{"formula": "interstitial B at the coincidence interface of Si-terminated CoSi2(111) with N-terminated wurtzite AlN(000-1)", "case": "1.10 nm² of interface per solute atom, surface cell ratio 9:13, relative rotation 13.9°, residual AlN strain 0.7% / 0.7%", "xc": "r2SCAN meta-GGA", "remark": "not checked against measurements; an idealized interface, with no sites tried inside the AlN; it's nearly two separate defects in one place; may depend strongly on the coverage; on the faces it's nearly two separate defects; the conductor would break within itself first", "free-surface segregation energy from its most stable form, which pushes one Co off its site into an interstice, in bulk CoSi2 (negative if bound) (solute on the CoSi2 fracture surface) [eV]": -1.02}
{"formula": "interstitial C at the coincidence interface of Si-terminated CoSi2(111) with bcc Ta(110)", "case": "areal solute density 1/1.22 nm⁻², commensurate 5:8 surface cells, θ = 24.7°, ε(Ta) = 0.5%, -1.5%", "xc": "r2SCAN meta-GGA", "remark": "not checked against measurements; an idealized interface, with no sites tried inside the Ta; it's nearly two separate defects in one place; on the faces it's nearly two separate defects; the conductor would break within itself first", "free-surface segregation energy from its most stable form, which pushes one Co off its site into an interstice, in bulk CoSi2 (negative if bound) (solute on the CoSi2 fracture surface) [eV]": -1.30}